Simulation summary

[r²SCAN] tetragonal Ni7P2SiSn2 in I4/mmm, no. 139: calculated band-gap energy (incl. SOC) = 0.00 eV
[r²SCAN] Y3RuAl3Ge2 in P-62m: dNN(Ru–Al) = 2.64 Å, dNN(Al–Ge) = 2.78 Å, dNN(Y–Ru) = 2.91 Å
[HSE] orthorhombic GdNaO4Ti in Pbcm, no. 57: calculated direct gap Eg^dir = 4.23 eV
[r²SCAN] orthorhombic CoCu2 in Cmcm, no. 63: mean net atomic charge of Co from Bader analysis = 0.06 e, mean net atomic charge of Cu from Bader analysis = -0.03 e
[r2SCAN+rVV10] tetragonal ordered Hg0.4Cd0.4Zn0.2Se in I-4m2, no. 119: bulk modulus = 55 GPa
[r2SCAN+rVV10] rhombohedral AcITl in R-3m, no. 166: average electron effective mass = 0.54 m_e
[r2SCAN+rVV10] Cu2GeTe2Se in Imm2: modulus of the germanium nuclear quadrupole coupling e²Qq/h = 30.7 MHz, highest nuclear quadrupole resonance frequency of germanium = 4.75 MHz, electric field gradient (EFG) Vzz at tellurium nuclei = 43.6 ×10²¹ V/m², asymmetry parameter of the electric field gradient at Te = 0.03, electric field gradient (EFG) Vzz at selenium nuclei = 27.5 ×10²¹ V/m², asymmetry parameter of the electric field gradient at Se = 0.74
[HSE] tetragonal Co2F6Fe in P42/mnm, no. 136: largest unsigned sphere-projected magnetic moment among iron sites = 3.47 μB, largest unsigned sphere-projected magnetic moment among cobalt sites = 2.64 μB
[r2SCAN+U] orthorhombic AlMnO5Si in Pnnm, no. 58: Pugh's ratio B/G = 1.80, longitudinal sound velocity = 8.29 km s⁻¹, shear-wave speed cs = 4.69 km s⁻¹, average sound velocity = 5.21 km s⁻¹, Debye temperature θD = 687 K, κL,min = 1.9 W m⁻¹ K⁻¹
[r²SCAN] tetragonal Rh4SiZn3 in I4/mmm, no. 139 (remark: metallic, and in good metals electrons carry most of the heat): Pugh's ratio B/G = 2.23, longitudinal sound velocity = 5.79 km s⁻¹, shear-wave speed cs = 3.07 km s⁻¹, average sound velocity = 3.43 km s⁻¹, Debye temperature θD = 434 K, κL,min = 1.2 W m⁻¹ K⁻¹
[r²SCAN] tetragonal Mo2RhTi2 in I4/mmm, no. 139: ⟨ε2^inter⟩ (800–2500 nm) = 50
[r²SCAN] cubic IrNiTaZn in F-43m, no. 216: reflectance at a wavelength of 450 nm = 50 %, reflectance at a wavelength of 550 nm = 48 %, reflectance at a wavelength of 633 nm = 50 %, reflectance at a wavelength of 650 nm = 50 %